C on O's site in free-standing monolayer BiOCl
functional: HSE
remark: such values missed their lab check
(+2/-2) level relative to the valence band maximum: 2.17 eV
(+2/-2) level's depth below the conduction band minimum: 1.60 eV
(+2/-2) transition level referenced to vacuum: -6.01 eV

3C-SiC [F-43m], As on C's site
functional: HSE06 + a hydrogenic model with r²SCAN's band mass
remark: this method missed its lab check
(+1/0) level relative to the valence band maximum: 2.19 eV
(+1/0) level's depth below the conduction band minimum: 0.04 eV
lab value: SiC (4H, P63mc): defect level below the conduction band = 67 meV (for As, donor, hexagonal site, Hall effect)

ordered Ga0.125Al0.875N [Cm], Cr substitutional on Al, an ordered alloy, on the 4b site with 4 N neighbours at a mean 1.89 Å
functional: HSE
remark: less sure for a partly filled d or f shell; a charge may not be stable; the host's gap may be too narrow; this method missed its lab check
(+2/+1) level relative to the valence band maximum: 0.10 eV
(+2/+1) level's depth below the conduction band minimum: 5.13 eV
(-1/-2) level relative to the valence band maximum: 5.06 eV
(-1/-2) level's depth below the conduction band minimum: 0.17 eV

interstitial oxygen in amorphous indium gallium oxide (In:Ga = 2:1), at a site where it rests at charge 0 as a peroxide ion, with O bonded to Ga at 2.14 Å, In at 2.24 Å, In at 2.44 Å, and O bonded to Ga at 2.05 Å, In at 2.23 Å, In at 2.40 Å, In at 2.63 Å
functional: r²SCAN
remark: a learned potential made the glass; not checked against measurements, and a related check on crystals missed; one site in one model
(0/-2) level relative to the valence band maximum: 0.49 eV

wurtzite aluminum nitride, La substitutional on Al
functional: DD-RSH-CAM
remark: less sure for a partly filled d or f shell
(+2/+1) level relative to the valence band maximum: 0.52 eV
(+2/+1) level's depth below the conduction band minimum: 5.88 eV
(+1/0) level relative to the valence band maximum: 1.21 eV
(+1/0) level's depth below the conduction band minimum: 5.19 eV

N occupying the oxygen site in amorphous 5:1:3 In-Ga-Zn oxide, at an O site originally bonded to In at 2.07 Å, Zn at 2.15 Å, In at 2.23 Å, In at 2.34 Å
functional: r²SCAN
remark: a learned potential made the glass; not checked against measurements, and a related check on crystals missed; one site in one model; may include the glass's own relaxation; in a larger cell the conduction band may take its electrons
(+1/-1) level relative to the valence band maximum: 0.88 eV

h-boron nitride, Ga substitutional on B
functional: DD-RSH-CAM
(+1/0) level relative to the valence band maximum: 0.67 eV
(+1/0) level's depth below the conduction band minimum: 6.06 eV
(0/-2) level relative to the valence band maximum: 5.59 eV
(0/-2) level's depth below the conduction band minimum: 1.14 eV

interstitial palladium within the layer of free-standing single-layer 2H-MoS2
functional: r²SCAN+rVV10 + spin-orbit coupling
remark: the same atoms are lower as another defect; such values missed their lab check
(0/-1) level relative to the valence band maximum: 1.60 eV
(0/-1) level's depth below the conduction band minimum: 0.13 eV
(0/-1) transition level referenced to vacuum: -4.53 eV

in-plane Te divacancy in free-standing monolayer 2H-MoTe2
functional: r²SCAN+rVV10
remark: such values missed their lab check
(+1/0) level relative to the valence band maximum: -0.12 eV
(+1/0) level's depth below the conduction band minimum: 1.29 eV
(+1/0) transition level referenced to vacuum: -5.19 eV
(0/-1) level relative to the valence band maximum: 0.68 eV
(0/-1) level's depth below the conduction band minimum: 0.49 eV
(0/-1) transition level referenced to vacuum: -4.39 eV

hexagonal gallium(III) nitride, pair made of a vacant N site and a Si substitutional on Ga, net spin 1 μB at charge +1 and 0 μB at charge 0
functional: DD-r²SCAN
remark: the pair isn't bound at some charges
(+1/0) level relative to the valence band maximum: 3.15 eV
(+1/0) level's depth below the conduction band minimum: 0.54 eV

Zr adatom on a freestanding 1T-phase ZrS2 monolayer
functional: rev-vdW-DF2
remark: such values missed their lab check
(+2/+1) level relative to the valence band maximum: 0.40 eV
(+2/+1) level's depth below the conduction band minimum: 0.74 eV
(+2/+1) transition level referenced to vacuum: -6.20 eV
(+1/0) level relative to the valence band maximum: 0.68 eV
(+1/0) level's depth below the conduction band minimum: 0.45 eV
(+1/0) transition level referenced to vacuum: -5.91 eV

2V_Se (adjacent, same sublayer) in free-standing monolayer 1T-SnSe2
functional: r²SCAN+rVV10
remark: depends on the cell's size; such values missed their lab check
(+1/0) level relative to the valence band maximum: 0.74 eV
(+1/0) level's depth below the conduction band minimum: 0.36 eV
(+1/0) transition level referenced to vacuum: -5.59 eV

Co-atom interstitial in amorphous SiCN:H film material with hydrogen concentration of 39 at.%, mean over cells' lowest sites
functional: DD-PBE0 on r²SCAN geometries
remark: not checked against measurements; the glass is a bond-switching model; this method may prefer other sites
(+2/+1) level relative to the valence band maximum: 1.49 eV
(+1/0) level relative to the valence band maximum: 3.08 eV

rocksalt magnesia, H at an interstitial site
functional: HSE
remark: the host's gap may be too narrow
(+1/-1) level relative to the valence band maximum: 4.84 eV
(+1/-1) level's depth below the conduction band minimum: 1.70 eV

hafnium orthosilicate [I41/amd], pair made of a vacant O site and a F substitutional on O, in its lowest form at each charge
functional: r²SCAN
remark: not checked against measurements
(+3/+1) level relative to the valence band maximum: 2.35 eV
dε(+3/+1)/dP, referenced to the VBM: -24 meV/GPa
pressure derivative of the (+3/+1) level depth below the conduction-band minimum: 49 meV/GPa

IGZO [P2/m], vanadium substitutional on Ga, with its cations ordered, in its lowest form at each charge
functional: HSE
remark: not checked against measurements
(+2/+1) level relative to the valence band maximum: 1.54 eV
dε(+2/+1)/dP, referenced to the VBM: -22 meV/GPa
pressure derivative of the (+2/+1) level depth below the conduction-band minimum: 45 meV/GPa

substitutional N at the Zr site in a freestanding β-ZrNCl monolayer
functional: r²SCAN+rVV10
remark: such values missed their lab check
(+1/-1) level relative to the valence band maximum: 1.08 eV
(+1/-1) level's depth below the conduction band minimum: 1.12 eV
(+1/-1) transition level referenced to vacuum: -5.87 eV

Pd_Se point defect in suspended monolayer 2H-WSe2
functional: rev-vdW-DF2
remark: such values missed their lab check
(0/-1) level relative to the valence band maximum: 1.70 eV
(0/-1) level's depth below the conduction band minimum: -0.10 eV
(0/-1) transition level referenced to vacuum: -3.61 eV

alpha-quartz SiO2 [P3221], Pd on Si's site, net spin 2 μB at charge 0 and 1 μB at charge -1, in a metastable form at charge 0
functional: HISS
remark: a lower state was found; this method missed its lab check
(0/-1) level relative to the valence band maximum: 3.06 eV
(0/-1) level's depth below the conduction band minimum: 5.91 eV

tungstic oxide [P21/c], H substitutional on O, on the 4e site with 2 W neighbours at a mean 1.91 Å
functional: HSE
remark: a lower state may be missing; a less sure level; the host's gap is unsure; this method missed its lab check
(+1/0) level relative to the valence band maximum: 2.82 eV
(+1/0) level's depth below the conduction band minimum: 0.28 eV

cubic boron arsenide, F at an interstitial site
functional: G₀W₀@r²SCAN + r²SCAN relaxation energies
remark: a lower state may be missing; a charge may not be stable; not converged with the cell's size; not checked against measurements
(+1/0) level relative to the valence band maximum: 0.94 eV

2H-tungsten disulphide [P63/mmc], Cu substitutional on W
functional: HSE
remark: less sure for a partly filled d or f shell; a lower state may be missing; this method missed its lab check
(-1/-2) level relative to the valence band maximum: 1.17 eV
(-1/-2) level's depth below the conduction band minimum: 0.42 eV

monoclinic hafnium dioxide, pair made of a N substitutional on O and a Mg substitutional on Hf, in its lowest form at each charge
functional: HSE
remark: its two charges lie on unlike sites or axes; not checked against measurements
(+1/0) level relative to the valence band maximum: 2.24 eV
dε(+1/0)/dP, referenced to the VBM: -14 meV/GPa
pressure derivative of the (+1/0) level depth below the conduction-band minimum: 15 meV/GPa

an extra Sb atom in amorphous Al2O3, mean over cells' lowest sites
functional: r²SCAN+rVV10 on r²SCAN geometries
remark: not checked against measurements; a learned potential made the glass
(+3/+1) level relative to the valence band maximum: 1.74 eV
(+1/0) level relative to the valence band maximum: 2.78 eV
(0/-1) level relative to the valence band maximum: 2.88 eV

Al7BN8 [Cm], La substitutional on B, an ordered alloy
functional: DD-RSH-CAM
remark: less sure for a partly filled d or f shell; the carriers may be the host's own
(+1/0) level relative to the valence band maximum: 0.69 eV
(+1/0) level's depth below the conduction band minimum: 5.22 eV

sapphire (aluminium oxide), P substitutional on Al, net spin 0 μB at charge +2 and 1 μB at charge +1
functional: r²SCAN
remark: one charge is never the lowest (negative U); this method missed its lab check
(+2/+1) level relative to the valence band maximum: 4.14 eV
(+2/+1) level's depth below the conduction band minimum: 3.01 eV

an extra In atom in amorphous SiO2 of ordinary density, built by bond switching, mean over cells' lowest sites
functional: PBEsol on r²SCAN geometries
remark: not checked against measurements; the glass is a bond-switching model
(+1/0) level relative to the valence band maximum: 4.74 eV

diamond cubic Si [Fd-3m], Te on Si's site
functional: DD-RSH-CAM
remark: a less sure level; may be too deep
(+1/0) level relative to the valence band maximum: 0.86 eV
(+1/0) level's depth below the conduction band minimum: 0.23 eV
lab value: Si (Fd-3m): defect level below the conduction band = 198.8 meV, or 0.1988 eV (for Te, neutral substitutional donor, ground state 1s(A1))

cubic dysprosium(III) oxide, Li at an interstitial site
functional: DD-RSH-CAM
remark: a lower state may be missing; the carriers may be the host's own; the host's gap may be too wide; this method missed its lab check; 4f levels left out
(+1/0) level relative to the valence band maximum: 5.92 eV
(+1/0) level's depth below the conduction band minimum: 0.81 eV

O_ad on free-standing ML MoSi2N4
functional: HSE
remark: an unsure charge correction; such values missed their lab check
(-1/-2) level relative to the valence band maximum: 1.67 eV
(-1/-2) level's depth below the conduction band minimum: 0.61 eV
(-1/-2) transition level referenced to vacuum: -4.12 eV

zincblende gallium(III) arsenide [F-43m], Na substitutional on Ga
functional: DD-RSH-CAM
remark: spin-orbit coupling matters here, and is left out; may be too deep
(0/-1) level relative to the valence band maximum: 0.40 eV
(0/-1) level's depth below the conduction band minimum: 1.18 eV
(-1/-2) level relative to the valence band maximum: 0.77 eV
(-1/-2) level's depth below the conduction band minimum: 0.80 eV

Si2CN4 [Aea2], Ge on C's site
functional: DD-RSH-CAM
(-1/-2) level relative to the valence band maximum: 5.29 eV
(-1/-2) level's depth below the conduction band minimum: 2.18 eV